First-principles data

gas-phase reaction GeH2I2 → GeHI2 + H; a collision-limit estimate on r2SCAN-D4//PBE0-D3(BJ) (remark: not checked against measurements); log10 of an upper bound on the high-pressure rate constant in s⁻¹ (200 °C) -16.2; log10 of an upper bound on the high-pressure rate constant in s⁻¹ (300 °C) -10.4; log10 of an upper bound on the high-pressure rate constant in s⁻¹ (400 °C) -6.3
monoclinic (P21/c) Hf0.5Zr0.5O2 with Ge on 6.25% of the cation sites and Ti on 6.25% of the cation sites, stress-free, one quasi-random Hf14Zr14Ge2Ti2O64 cell; r2SCAN+rVV10; mean Born effective charge of Ge 4.42 e; mean Born effective charge of Hf 5.18 e; mean Born effective charge of Zr 5.28 e; mean Born effective charge of Ti 5.30 e; mean Born effective charge of O -2.59 e
ionizing collision of an electron with a free NiOBr molecule producing NiBr + O⁺ + 2e; PBE0-D3(BJ)//ωB97X-D3(BJ) (remark: not checked against measurements; the double hybrid and the other functionals disagree); thermochemical threshold energy at 0 K 17.22 eV
ordered Hf<sub>0.5</sub>Zr<sub>0.5</sub>O<sub>2</sub> [Pc, monoclinic], complex formed by a Hf monovacancy and H at an interstitial site, an ordered alloy, in its lowest form at each charge; DFT-HSE06 (remark: not checked against measurements); transition level above valence band (-1/-3) 1.68 eV; pressure coefficient of the transition level's height above the valence band (-1/-3) 8 meV/GPa; pressure coefficient of the transition level's depth below the conduction band (-1/-3) 3 meV/GPa
first transition state in the aqueous oxidation of the Si-C bond of Si(OH)3-CH2SiH3 (a cluster model of SiC or SiCO) by H2SO5, 3 further explicit waters, etchant at 1 mol/L, its parts already together, multistep oxidation; at this point: Si-O forms and 2 H transfers; B3LYP-D4/C-PCM; Si-C distance (bond to the leaving group) 1.845 Å; magnitude of the imaginary frequency 78 cm-1; Si-O distance (forming bond) 2.316 Å; angle between the forming bond and the bond to the leaving group 82 degrees
FeAl [Pm-3m], antiphase boundary on (110), with a shift of 1/2[1-11]; DFT-r2SCAN (remark: this method missed its lab check); fault energy 107 mJ/m²
bare W(110), surface W atom (bonded to 10 W, and to Cl and Hf of the adsorbate; 0.1 Å above the adsorbate-free surface's top heavy atom; one of 3 alike) beside intact adsorbed HfCl4, coverage 0.88 per nm²; PBEsol ΔSCF on r2SCAN+rVV10 geometries (remark: its lab check passed, but had no case like this); core-level W 4f7/2 binding energy (from the Fermi level, calibrated to one measured line) 31.33 eV; core-level W 4f7/2 binding-energy shift (relative to the substrate's own line) -0.06 eV
TiSi [Pnma, orthorhombic], O at a vacancy trap on the Si sublattice, O next to 5 Ti, including the vacancy's formation, O taken from O2 gas, removed Si referred to the pure element; r2SCAN+rVV10 on rescaled r2SCAN geometries (remark: not checked against measurements); solution energy (without zero-point energy) -1.75 eV; solution energy (with zero-point energy from r2SCAN) -1.73 eV
Si<sub>3</sub>N<sub>4</sub> film on the Si(001) substrate, model's 101 Si atoms bonded to four Si in the Si in a stack; PBEsol on HSE06 geometries (remark: atoms' shifts narrowly missed their lab check; one small model of the interface; the frozen core made Si's shifts 12% too large in test molecules); mean initial-state Si 2p binding-energy shift (relative to the mean line inside the Si) -0.02 eV; lowest initial-state Si 2p binding-energy shift (relative to the mean line inside the Si) -0.42 eV; highest initial-state Si 2p binding-energy shift (relative to the mean line inside the Si) 0.63 eV
beryllium- and silicon-codoped wurtzite GaN, with 12.5% and 12.5% of cation sites occupied, respectively, stress-free, one quasi-random Ga36Be6Si6N48 cell, single domain; DFT-HSE06 (remark: not checked against measurements); piezoelectric constant e33 0.48 C/m²; piezoelectric constant e31 -0.35 C/m²; piezoelectric constant e15 -0.23 C/m²; piezoelectric constant e31,f of a clamped film -0.47 C/m²
the reaction CH3CH(CH3)NCH* → CH3C(CH3)NCH* + H* on Si-terminated CoSi2(111); RPBE//rev-vdW-DF2; activation barrier from the adsorbed reactant 1.27 eV
Si(100)-2×1:Cl, with a single Cl on every dimer atom, reaction BuSH → SBu* + H* (by S-H scission, opening one of the surface's Si-Si bonds; BuSH = butanethiol), 1.18 nm² cell; rev-vdW-DF2//r2SCAN+rVV10 (remark: r2SCAN+rVV10 missed its lab check on barriers); activation barrier (from the adsorbed state) 1.41 eV; transition-state energy (relative to the separated reactants) 1.08 eV
β-Si<sub>3</sub>N<sub>4</sub>, Hg-on-Si substitution, net spin 1 μB at charge -1 and 0 μB at charge -2; DFT-r2SCAN (remark: this method missed its lab check); transition level above valence band (-1/-2) 1.14 eV; transition level below conduction band (-1/-2) 3.85 eV
β-phase Ga<sub>2</sub>O<sub>3</sub> (C2/m) at a doping level of 1.6×10²¹ cm⁻³ (Zr substituting for 4.17% of the Ga atoms), periodic array of neutral dopants, site beside 6 O, at the undoped r2SCAN lattice, site symmetry m, no spin-orbit coupling; DFT-r2SCAN (remark: not checked against measurements); Fermi level above the conduction band edge 1.311 eV
intermediate in the gas-phase ligand metathesis HfCl<sub>4</sub> + BH<sub>3</sub> → HfHCl<sub>3</sub> + BH<sub>2</sub>Cl, singlet, with both the old and the new bonds; PW6B95-D3(BJ)//ωB97X-D3(BJ) (remark: not checked against measurements); enthalpy at 298 K relative to the separated reactants -83.0 kJ/mol
gaseous MoCl3(NEtMe), name: trichloro(ethylmethylamido)molybdenum; ωB97M-V//ωB97X-D3(BJ) (remark: not checked against measurements); vertical ionization energy 8.00 eV; adiabatic ionization energy 7.59 eV; vertical electron affinity 1.51 eV; adiabatic electron affinity 2.23 eV; anion vertical detachment energy 3.16 eV
*Mo(CO)₅ → *Mo(CO)₄ + *CO on the Si-terminated (112) facet of tetragonal-phase MoSi₂; rev-vdW-DF2 (remark: this method puts whole depositions too far uphill); reaction energy (each species adsorbed separately) -0.43 eV
polar orthorhombic (Pca21) Hf0.5Zr0.5O2 with Sc on 6.25% of the cation sites and compensating vacancies on 1.56% of the O sites, (111) film at +2% biaxial strain, one quasi-random Hf15Zr15Sc2O63 cell; HSE06 on r2SCAN+rVV10 geometries (remark: not checked against measurements); computed band gap (counting any defect levels) 5.06 eV
Pd<sub>15</sub>P<sub>2</sub> [R-3, rhombohedral], r2SCAN structure; r2SCAN + spin-orbit coupling; mean Fermi velocity 4.14 ×10⁵ m/s
reduced-density amorphous InGaZnO<sub>4</sub> (ρ = 5.24 g cm⁻³), In atom (neighbours O at 2.06, 2.11, 2.12, 2.13 and 2.13 Å; nearest metal In at 3.19 Å; 3.07 Å from the defect) at interstitial H (charge 0; as H on metal; nearest metals Zn at 1.7 Å, In at 2.2 Å, Zn at 2.5 Å, Ga at 2.8 Å and In at 3.1 Å); DFT-r2SCAN (remark: a learned potential made the glass; the structure isn't a minimum in HSE06; this form is never the stable one in HSE06); net s spin on the atom (in its PAW sphere) -0.001 electrons; net p spin on the atom (in its PAW sphere) -0.002 electrons; net d spin on the atom (in its PAW sphere) 0.001 electrons
near-interface C dangling bond with three Si back-bonds at Al<sub>2</sub>O<sub>3</sub>/4H-SiC(0001), 1.0 Å into the 4H-SiC from interface 2, the C face, (000-1), of 4H-SiC against Al2O3, total charge +1, reaction: among the atoms of C-H + H on an anion, a step that breaks C-H, O-Al and O-H and forms C-H, O-H and Al-O; HISS (remark: one path at one site in one model; not checked against measurements); energy of the initial state relative to the neutral dangling bond alone, H2 in the gas and a hole at the valence edge of 4H-SiC -3.36 eV; energy of the final state relative to the neutral dangling bond alone, H2 in the gas and a hole at the valence edge of 4H-SiC -2.84 eV
dissociative ionization of gas-phase NiHF by electron impact to give NiH⁺ + F + 2e⁻; ωB97M-V//ωB97X-D3(BJ) (remark: not checked against measurements); thermochemical threshold energy at 0 K 12.86 eV
P at the (10-11)[1-210] symmetric tilt grain boundary of hcp Ru, most stable site, one solute atom per 0.66 nm²; DFT-r2SCAN; shortest P-Ru distance from the solute 2.46 Å; Bader charge of the P solute -0.37 e; Voronoi volume of the P solute 12.8 Å³
C [Fd-3m, cubic], substitutional Ni impurity, charge -1, 3 unpaired electrons, no free-carrier scattering; PBEsol (partly with r2SCAN force constants) + T-matrix and Boltzmann transport (remark: the same calculation in r2SCAN missed its lab check on dopants that give free carriers; leaves out scattering by the defect's spin or reorientation; rough, as it's largely extrapolated to long waves; from a small supercell, whose images affect the defect strongly); lattice thermal conductivity at 300 K (1e21 defects/cm³) 185 W/(m K)